formula & space group & system & theory & remark & result \\
\hline
SiBrCH3 on the Mo/Si-terminated (110) surface of tetragonal MoSi2 & - & - & optB88-vdW//rev-vdW-DF2 & the same calculation in rev-vdW-DF2 missed its lab check; some starts fell apart, so it may be short-lived & formation energy (against CH4(g), SiH4(g), HBr(g) and H2(g)) -1.59 eV \\
V_O+H complex in a-InWO with In:W = 5:1 & - & mean over 4 sites with 3 In around the site, Fermi level at the conduction band minimum, against ½O2 and ½H2 & HSE06 & a learned potential made the glass; not checked against measurements; single trapped electrons weren't searched, and may be lower in hybrids & formation energy (charge +1) 3.04 eV \\
missing O atom near the interface of amorphous Y2O3 with amorphous SiO2 & - & d = 4.3 Å into a-Y2O3 from interface 1, 3 Y nearest neighbors, EF − EV(a-Y2O3) = 0, O2-molecule chemical potential & HSE06 & one site in one model; a lower structure may be missing; not checked against measurements & formation energy (charge +2) -1.67 eV \\
N on O's site in amorphous Ga-Zn oxide (Ga:Zn = 1:1) & - & at an O site originally bonded to Ga at 1.86 Å, Ga at 1.87 Å, Zn at 1.93 Å, Fermi level at the conduction band minimum, against ½N2 and ½O2 & HSE06 & a learned potential made the glass; not checked against measurements, and a related check on crystals missed; a single hole may be bound too weakly; one site in one model & formation energy (charge 0) 4.59 eV \\
Hf(NH2)(HF)F2 adsorbed on the Hf/N-terminated HfN(100) surface & - & - & rev-vdW-DF2 & this method missed its lab check; some starts fell apart, so it may be short-lived & formation energy (against Hf(s), HF(g), NH3(g) and H2(g)) -6.21 eV \\
C2H5 on Ru(0001) with 3.1 Me-amd nm⁻² preadsorbed & - & 1.59 nm² cell, Me-amd: N,N'-dimethylacetamidinate & RPBE//rev-vdW-DF2 & the same calculation in rev-vdW-DF2 missed its lab check on clean surfaces & formation energy (against CH4(g) and H2(g)) 2.91 eV \\
interstitial O in amorphous In-Ga-Zn oxide (In:Ga:Zn = 2:3:1) & - & at a site where it rests at charge 0 as a peroxide ion, with O bonded to Ga at 1.90 Å, In at 2.16 Å, and O bonded to Ga at 1.94 Å, Zn at 2.18 Å, Fermi level at the conduction band minimum, against ½O2 & r2SCAN & a learned potential made the glass; not checked against measurements, and a related check on crystals missed; one site in one model & formation energy (charge 0) 0.70 eV \\
an As vacancy near the interface of pseudomorphic In0.5Ga0.5As on InP(001) & - & 9.6 Å into the In0.5Ga0.5As from interface 2, at a site bonded to 2 Ga + 2 In, Fermi level at the VBM of In0.5Ga0.5As, against grey As & r2SCAN & one site in one model; not converged with the cell's size; not checked against measurements & formation energy (charge -1) 3.25 eV \\
SiH2I adsorbed on Si-terminated HfSi(210) (axes b < c < a) & - & - & optB88-vdW//rev-vdW-DF2 & the same calculation in rev-vdW-DF2 missed its lab check; some starts fell apart, so it may be short-lived & formation energy (against SiH4(g), HI(g) and H2(g)) -2.30 eV \\
NiCl on the Al/Ni-terminated (110) surface of NiAl at an initial C2H5 coverage of 5.3 nm⁻² & - & cell cross-section 0.94 nm^2 & RPBE//rev-vdW-DF2 & the same calculation in rev-vdW-DF2 missed its lab check on clean surfaces; an adsorbed state may be short-lived; the layer has a lower arrangement that the search missed & formation energy (against Ni(s), HCl(g) and H2(g)) -0.31 eV; change in adsorption energy from the clean surface (positive if weaker) -0.09 eV \\
V_O+H complex in a-SnZnO with Sn:Zn = 2:1 & - & mean across sites, EF at CBM, reservoirs ½O2 and ½H2 & HISS & a learned potential made the glass; not checked against measurements; some of its traps are shallow in r2SCAN, and may ionise in a larger cell; at some sites another trap is over 1 eV lower & formation energy (charge -1) 4.20 eV \\
V_O near the interface of orthorhombic HfO2 with its (100) face on amorphous Al2O3 & - & 1.0 Å into the amorphous Al2O3 from interface 2, at a site bonded to 2 Al + 1 Hf, Fermi level at the VBM of orthorhombic HfO2, against O2 molecules & HISS & one site in one model; not checked against measurements & formation energy (charge +1) 2.34 eV; formation energy (charge 0) 6.88 eV \\
substitutional As on the Al site near the interface of Al2O3 on cation-terminated In0.5Ga0.5As(001) & - & 1.5 Å into the amorphous Al2O3 from interface 1, the upper cation-terminated (001) face of In0.5Ga0.5As against Al2O3, at a site bonded to 4 O, Fermi level at the VBM of In0.5Ga0.5As, against grey As and fcc Al & r2SCAN & one site in one model; not checked against measurements & formation energy (charge 0) 4.13 eV \\
interstitial O near the interface of amorphous Al2O3 on β-Ga2O3(-201) & - & 3.1 Å into the amorphous Al2O3 from interface 1, bonded to 2 Al + 1 O at charge +2, bonded to 3 Al at charge -2, Fermi level at the VBM of β-Ga2O3, against O2 molecules & HISS & one site in one model; its depth differs with its charge; not checked against measurements & formation energy (charge +2) -3.08 eV; formation energy (charge +1) -1.50 eV; formation energy (charge -1) 5.35 eV \\
interstitial H atom near the interface of a Si3N4 layer on Si(111) & - & 0.6 Å into a-Si3N4 from interface 1, 1 N neighbours at q = +1, 1 Si neighbours at q = -1, EF = E_VBM(Si), vs. H2 molecules & r2SCAN & one site in one model; its depth differs with its charge; not checked against measurements & formation energy (charge +1) -1.46 eV \\
SiHI2 adsorbed on Si-terminated Mo3Si(110) precovered with 5.9 O per nm² & - & 1.35 nm² cell & r²SCAN+rVV10//rev-vdW-DF2 & the same calculation in rev-vdW-DF2 missed its lab check on clean surfaces; the layer rearranges into a higher form than its reference, and a lower one may exist & formation energy (against HI(g), SiH4(g) and H2(g)) -3.12 eV \\
Ti(C6H6) on (131)-oriented C54 TiSi2 with a mixed Si/Ti terminating layer (crystal axes chosen so that a < b < c) & - & - & RPBE//rev-vdW-DF2 & the same calculation in rev-vdW-DF2 missed its lab check & formation energy (against Ti(s), CH4(g) and H2(g)) 6.00 eV \\
V_O defect in the interface region of Al2O3 on Si(001) & - & 1.0 Å into the amorphous Al2O3 from interface 2, the lower (001) face of Si against Al2O3, at a site bonded to 2 Al + 1 Si, Fermi level at the VBM of Si, against O2 molecules & HSE06 & one site in one model; a lower structure may be missing; not checked against measurements & formation energy (charge +2) 5.28 eV \\
Ag & Fm-3m, cubic & Va_Ag^{×} center & r2SCAN & not checked against measurements & formation energy 0.84 eV \\
H* on Ir(111) with 3.9 pre-adsorbed CO* per nm² & - & cell cross-section 1.03 nm^2 & rev-vdW-DF2 & this method missed its lab check on clean surfaces & formation energy (against H2(g)) -0.38 eV; change in adsorption energy from the clean surface (positive if weaker) 0.12 eV \\
H adatom on Si-terminated RhSi(011) (MnP type, b < a < c setting) with 8.8 Cl nm⁻² preadsorbed & - & cell cross-section 1.58 nm^2 & RPBE//rev-vdW-DF2 & the same calculation in rev-vdW-DF2 missed its lab check on clean surfaces & formation energy (against H2(g)) -0.15 eV; change in adsorption energy from the clean surface (positive if weaker) 0.08 eV \\
Rh(cyclo[CCHCHCHCH])(cod) adsorbed on Rh(100) & - & cod: 1,5-cyclooctadiene & RPBE//rev-vdW-DF2 & the same calculation in rev-vdW-DF2 missed its lab check; an adsorbate's ring lies on the surface, and has nearly left its metal & formation energy (against Rh(s), CH4(g) and H2(g)) 14.87 eV \\
SiHF adsorbed on the Pt (111) facet & - & - & optB88-vdW//rev-vdW-DF2 & the same calculation in rev-vdW-DF2 missed its lab check & formation energy (against HF(g), SiH4(g) and H2(g)) -3.11 eV \\
Ge vacancy near the Al2O3/Ge(001) interface & - & 3.3 Å into the Ge from interface 1 (upper Ge(001) face against Al2O3), 4 Ge-bonded site, EF at VBM(Ge), Ge reservoir & HISS & one site in one model; not converged with the cell's size; not checked against measurements & formation energy (charge -2) 3.69 eV; formation energy (charge -3) 4.58 eV; formation energy (charge -4) 5.82 eV \\